Formula  Space group  Case  Theory  Remark  Result
trigonal CdHgTe2  P3m1, #156  (11-20) slab, 4.6 Å film  HSE03  -  calculated VBM–CBM gap 2.4 eV
Ti8In  I4/mmm  (100) surface, 4.4 Å film  GGA-PBEsol  -  WF 3.6 eV
tetragonal ZrCuGeAs  P4/nmm, #129  (100) slab, 9.2 Å film  r2SCAN+SOC  doubtful: it includes the strain energy of another functional's geometry  specific surface energy 1.6 J m-2
monoclinic Pd2SnTe3Se3  Cm, #8  neutral missing Pd atom (V_Pd) (site 1 of 2), 27-atom cell  PBEsol+DMFT  -  highest long-lived on-site d-electron moment in the paramagnetic (PM) phase 0.052 μ_B; largest instantaneous d-electron local moment 0.869 μ_B
tetragonal Fe4TiSi3  P4/mmm, #123  Sb incorporated on the Si sublattice (Sb_Si) (site 3 of 3), 1 in 12  LDA  doubtful: it includes the strain energy of another functional's geometry  energy of substitution 3.4 eV
rhombohedral Ti2CAs  R-3m, #166  (11-20) slab, 4.8 Å film  GGA-PBEsol  -  specific surface energy 2.2 J m-2
monoclinic Ba2SiSe4  P2_1/m, #11  Ge incorporated on the Si sublattice (Ge_Si), 1 in 4  PET-MAD-S 1.6 (machine-learned potential)  -  energy of substitution 0.8 eV
cubic Y2ZnAl  Fm-3m, #225  (110) slab, 10.0 Å film  mBEEF  -  WF 3.7 eV
Sr2AuBi  -  thin (110)-oriented layer, about 8 Å thick, with As for the outermost Bi  HSE12s+SOC  -  ionization potential (IP) 2.9 eV
tetragonal Na2CdTiO4  I-4, #82  -  MS2  -  calculated largest spacing between adjacent energy levels near the Fermi level 2.969 eV; calculated highest occupied to lowest unoccupied eigenvalue gap 2.969 eV
monoclinic CaMgAg2Au3  C2, #5  -  r2SCAN+D3(BJ)-ATM+SOC  -  electronic DOS in a window of about ±0.4 eV centered on the Fermi energy 0.314 states/eV per atom; formation energy referenced to the I-4m2 phases of CaMgAg5 and CaMgAu5 -50.30 meV/atom
hexagonal CaLa3Te4  P6_3/mmc, #194  -  PET-OMAD-S (machine-learned potential)  -  ΔH_f -1.4 eV/atom
rhombohedral Y8Si3PTe4  R-3m, #166  -  r²SCAN  -  cell parameter a 8.422 Å; cell length c 21.22 Å
RbCl2  I4/mmm  Se substituting for Cl (6-fold site), 1 in 20  r²SCAN  doubtful: the cell's symmetry or starting geometry may have kept it from a lower structure  energy of substitution 2.4 eV
orthorhombic In5Al  Cmmm, #65  neutral H in an interstitial position (H_i), 36-atom cell  GGA-PBEsol  -  electronic DOS in a window of about ±0.4 eV centered on the Fermi energy 0.452 states/eV per atom
tetragonal MgAl2O4  I4_1/amd, #141  Pt incorporated on the Al sublattice (Pt_Al), 1 in 8  vdW-DF-cx  -  calculated largest spacing between adjacent energy levels near the Fermi level 1.525 eV; calculated highest occupied to lowest unoccupied eigenvalue gap 0.196 eV
Li2ScMnS4  P2/m  neutral Cu interstitial, 32-atom cell, from the pure elements  r²SCAN  -  formation energy 0.1 eV
trigonal PtNiCuAl3  P3m1, #156  neutral missing Pt atom (V_Pt), 36-atom cell, from the pure elements  r2SCAN+SOC  -  formation energy 2.4 eV
monoclinic Sn2OF5  C2/m, #12  Br incorporated on the O sublattice (Br_O), 1 in 4  GGA-PBEsol  -  calculated largest spacing between adjacent energy levels near the Fermi level 1.395 eV; calculated highest occupied to lowest unoccupied eigenvalue gap 0.000 eV
triclinic Ga4Al3Sb7  P1, #1  Zn incorporated on the Al sublattice (Zn_Al) (site 1 of 2), 1 in 6  mBEEF  doubtful: it includes the strain energy of another functional's geometry  energy of substitution 0.7 eV
monoclinic NiCu2Al2  Cm, #8  (010) slab, 5.3 Å film  HISS  -  WF 4.4 eV
gamma-Nb4N3  I4/mmm  Co substituting for Nb (5-fold site), 1 in 20  HSE  -  energy of substitution 1.7 eV
CuGaSTe  Cc  -  MACE-MPA-0 (machine-learned potential)  -  lowest optical phonon frequency at Γ (imaginary shown as negative) 64.25 1/cm
thortveitite-type Co2P2O7  -  (110) slab, 5.0 Å film  HSE  -  mean distance to the closest neighbouring atom 1.620 Å; z_max − z_min of the slab's atomic positions 3.930 Å; shortest interatomic distance 1.513 Å
Y6C2PS3  C2/m  -  HSE  -  electronic DOS in a window of about ±0.4 eV centered on the Fermi energy 0.142 states/eV per atom
Y6Al2C  -  thin (111)-oriented layer, about 11 Å thick (on the ordered crystal's own axes)  GGA-PBEsol  -  WF 3.6 eV
Hf2NbTi2C5  R-3m  V substituting for Ti, 1 in 8  r2SCAN+SOC  -  electronic DOS in a window of about ±0.4 eV centered on the Fermi energy 0.233 states/eV per atom
Ga2SSe2  Cm  (010) surface, 7.5 Å film  GGA-PBEsol  -  calculated VBM–CBM gap 1.9 eV
monoclinic CuGa5Te8  C2, #5  Sb incorporated on the Te sublattice (Sb_Te) (site 1 of 4), 1 in 24  HSE  doubtful: the k-mesh, or the interpolation on it, may be too coarse  calculated largest spacing between adjacent energy levels near the Fermi level 0.814 eV
GeI2  R-3m  sheet, 1 layer  HSE  -  electron effective mass 0.23 mₑ
Ba2Cd  I4/mmm  (110) surface, 8.9 Å film  LDA  -  electronic DOS in a window of about ±0.2 eV centered on the Fermi energy 1.229 states/eV per atom
tetragonal Cu5Al2Si  I4/mmm, #139  (100) slab, 9.4 Å film  r²SCAN  -  mean distance to the closest neighbouring atom 2.481 Å; z_max − z_min of the slab's atomic positions 7.880 Å; shortest interatomic distance 2.418 Å